DFT (LDA) gives the (100) surface of yttrium aluminum oxide (Y4Al2O) [#139] (6.8 Å film) a work function of 3.11 eV.
DFT-PBEsol gives the (100) surface of VTaC2 [C2/m] (6.5 Å film) a work function of 3.82 eV.
DFT-r2SCAN predicts that the (11-20) surface of Co-Ni-Al compound Co2NiAl4 [#160] (6.8 Å film) has a work function of 4.27 eV.
DFT-r2SCAN predicts that the (10-11) surface of Ag-In compound Ag7In6 [#166] (14.4 Å film) has a work function of 4.21 eV.
DFT-PBEsol predicts that the (001) surface of yttrium germanide (YGe) [#141] (16.0 Å film) has a work function of 2.64 eV.
DFT-HSE06 gives the (10-10) surface of La3RhIn3Sn2 [P-62m] (13.3 Å film) a work function of 3.17 eV.
DFT-r2SCAN gives the (100) surface of BaMn2PAs [I4mm] (7.6 Å film) (remark: doubtful) a work function of 3.44 eV.
DFT-PBEsol gives a (10-10) surface slab of Pd-Ga-Al compound Pd2Ga2Al (about 11 Å thick (on the ordered crystal's own axes)) a work function of 4.68 eV.
vdW-DF2 gives the (100) surface of calcium zinc germanide (CaZn3Ge2) [#12] (14.4 Å film) a work function of 3.93 eV.
DFT-HSE06 gives the (11-20) surface of Au-Ag-In compound AuAg3In [#160] (8.9 Å film) a work function of 4.08 eV.
HSE12 gives the (010) surface of Ag-Cu compound Ag5Cu [#38] (5.6 Å film) a work function of 4.07 eV.
DFT (LDA) predicts that the (110) surface of Sc-Ir-Co-Ga compound ScIrCoGa [#216] (12.9 Å film) has a work function of 4.23 eV.
DFT-PBEsol predicts that the (110) surface of V-Mo-Mn compound V2MoMn [#225] (8.3 Å film) has a work function of 4.76 eV.
r2SCAN+SOC predicts that the (001) surface of HfAg [P4/nmm] (6.5 Å film) has a work function of 4.08 eV.
DFT-HSE06 gives the (001) surface of Sc2NiAl4Si2 [I4/mmm] (9.3 Å film) a work function of 3.16 eV.
HSEsol predicts that the (11-20) surface of SrPtAs [P-6m2] (8.5 Å film) has a work function of 3.69 eV.
optPBE-vdW predicts that the (001) surface of NaCl-type NpAs (11.4 Å film) has a work function of 3.96 eV.
DFT-PBEsol predicts that the (110) surface of ordered Sr1.5Ca0.5Zn [#123] (5.5 Å film) has a work function of 2.68 eV.
DFT-HSE06 predicts that the (100) surface of La5FeAg2 [Pbam] (9.1 Å film) has a work function of 2.74 eV.
DFT-PBEsol predicts that the (111) surface of Cr [#223] (5.5 Å film) has a work function of 4.18 eV. In the lab, Cr (phase not stated) shows a work function of 4.5 eV (typical literature value).
r2SCAN+SOC gives the (100) surface of IrSrBN [#129] (13.1 Å film) a work function of 3.53 eV.
MVS gives the (110) surface of Ca-Ag compound Ca2Ag [#62] (3.5 Å film) a work function of 2.63 eV.
DFT-PBEsol predicts that a (110) film of Sr2Ir (about 8 Å thick, with Co for the outermost Ir) has a work function of 2.78 eV.
BEEF-vdW predicts that the (11-20) surface of O3-TiNaS2 [#166] (6.9 Å film) has a work function of 4.02 eV.